| compound | space group | method | lowest zone-centre optic mode frequency (negative when imaginary) [cm^-1] | direction-averaged optical dielectric constant | zero-frequency electronic refractive index (directional average) |
|---|---|---|---|---|---|
| barium magnesium calcium selenide (Ba2MgCaSe4) | P2/m, #10 | PBEsol | 53.08 | 6.177 | 2.485 |